First-principles data

Ca$_{2}$O$_{6}$SbV (P2$_{1}$/c, monoclinic) by GGA-PBE → ρ 4.797 g/cc, average nearest-neighbor distance 2.082 Å, cell length a 7.899 Å, lattice parameter b 5.476 Å, unit-cell parameter c 5.583 Å, lattice angle β of the conventional cell 90.25 deg
AgZr$_{2}$ (I4/mmm, tetragonal) by GGA-PBEsol → N(E) within ~0.2 eV of E$_{F}$ 0.656 states/eV per atom, Fermi-surface average of v$_{F}$ 4.104 10⁵ m/s, ħω_p (directional average) 4.190 eV, free-carrier plasma energy in the ab plane 4.006 eV, intraband plasma frequency ω$_{p}$ (E ∥ c) 4.536 eV, ρ$_{0λ}$ averaged over transport directions 13.79 10⁻¹⁶ Ω m²
PtAgCuAl (Pmmm), +2% biaxial strain in the (001) plane by GGA-PBE → volume per atom 15.1 Å^3/atom
WCo2 (Fd-3m) by PET-OMat-S (machine-learned potential) → B$_{0}$ 232 GPa
AlGaPSb (R3m, rhombohedral), (0001) biaxial strain, ε = -1.5% by MACE-MPA-0 (machine-learned potential) → E(ε) − E(0) 4.454 meV per atom, average of the two in-plane principal stresses (tension taken as positive) -1.927 GPa
In$_{5}$Sn$_{7}$ (I4mm, tetragonal) by vdW-DF → N(E) within ~0.4 eV of E$_{F}$ 0.559 states/eV per atom
Al$_{2}$As$_{4}$Ga$_{4}$PSb (C2, monoclinic), (001) biaxial strain, ε = +1% by GGA-PBEsol → conduction-band effective mass 0.05 m₀
O$_{4}$ScTa (Cmmm, orthorhombic), (001) biaxial strain, ε = +1.6% by GGA-PBE → calculated energy band gap 2.57 eV
CuAu-ordered InGaP2 (P-4m2), -0.75% uniaxial strain along [110] by GFN1-xTB (tight binding) → E(ε) − E(0) 0.256 meV per atom, uniaxial stress (tension positive) -0.451 GPa
Mo$_{3}$S$_{8}$W (Imm2, orthorhombic) by DFT-LDA → directionally averaged hole effective mass (harmonic mean) 0.665 m₀
Al$_{2}$PtTi (Fm$\bar{3}$m, cubic), +0.5% [110] uniaxial strain by AM05 → calculated energy band gap 0.00 eV
CdTe$_{2}$Zn (R3m, rhombohedral) by HSE06@PBE → calculated energy band gap 1.54 eV
CaMn$_{2}$O$_{3}$ (P2$_{1}$/m, monoclinic) by PBE+U → largest atomic spin magnetic moment 4.490 Bohr magnetons
GeO$_{8}$SiSn$_{2}$ (Cmm2, orthorhombic) by GGA-PBE → conduction-band effective mass 0.22 m₀
Hf$_{2}$S$_{4}$Se$_{2}$Zr (P3m1, trigonal) by PBE+D3(BJ) → directionally averaged hole effective mass (harmonic mean) 0.305 m₀
Ba$_{3}$Sn$_{2}$ (P4$_{3}$2$_{1}$2, tetragonal), +1% [001] uniaxial strain by r²SCAN → mean strain normal to the load axis -0.271 %